Calculated properties

| compound | case | functional | remark | result |
|---|---|---|---|---|
| bare wurtzite ZnO(10-10) | ordered monolayer of the carboxylic acid C13H10O2 (R-COOH → RCOO* + H*, R = biphenyl-4-yl, H* on a surface anion) | BEEF-vdW on rev-vdW-DF2 geometries | not checked against measurements; a small difference, which magnifies errors | reaction energy per added molecule (on going from 2.39 to 2.98 per nm², negative if favourable) -3.0 eV; reaction energy per added molecule (on going from 2.98 to 3.98 per nm², negative if favourable) -1.2 eV |
| WO$_{3}$(001) (monoclinic, clean surface) | ordered monolayer of C6H6O (R-OH → RO* + H*, R = phenyl, H* on a surface anion) | r2SCAN+rVV10 on rev-vdW-DF2 geometries | not checked against measurements; a small difference, which magnifies errors; at one density or more, protons moved, so the layer isn't quite the equation's product | reaction energy per added molecule (on going from 1.84 to 3.69 per nm², negative if favourable) -1.5 eV |
| bare TiO$_{2}$(110) in the rutile structure | ordered monolayer of the thiol C11H24OS (R-SH → RS* + H*, R = 11-hydroxyundecyl, H* on a surface anion) | BEEF-vdW on rev-vdW-DF2 geometries | not checked against measurements; sensitive to the slab's thickness; a small difference, which magnifies errors; at one density or more, protons moved, so the layer isn't quite the equation's product | reaction energy per added molecule (on going from 2.61 to 3.49 per nm², negative if favourable) -0.7 eV |
| bare Ni(111) surface | ordered monolayer of the carboxylic acid C7H5F9O2 (R-COOH → RCOO* + ½ H2, R = 1H,1H,2H,2H-perfluorohexyl) | BEEF-vdW on rev-vdW-DF2 geometries | not checked against measurements; a small difference, which magnifies errors | reaction energy per added molecule (on going from 2.40 to 2.75 per nm², negative if favourable) -0.6 eV; reaction energy per added molecule (on going from 2.75 to 3.21 per nm², negative if favourable) -1.9 eV |
| unfunctionalized AlN(10$\bar{1}$0) | ordered monolayer of the phosphonic acid C6H7O3P (R-PO(OH)2 → RPO3H* + H*, R = phenyl, H* on a surface anion) | rev-vdW-DF2 | not checked against measurements; a small difference, which magnifies errors; at one density or more, protons moved, so the layer isn't quite the equation's product | reaction energy per added molecule (on going from 2.59 to 3.24 per nm², negative if favourable) -7.4 eV |
| bare GeO$_{2}$(110) in the rutile structure | ordered monolayer of the sulfonic acid C6H6O3S (R-SO3H → RSO3* + H*, R = phenyl, H* on a surface anion) | r2SCAN+rVV10 on rev-vdW-DF2 geometries | not checked against measurements; sensitive to the slab's thickness; a small difference, which magnifies errors | reaction energy per added molecule (on going from 2.80 to 3.74 per nm², negative if favourable) -1.7 eV |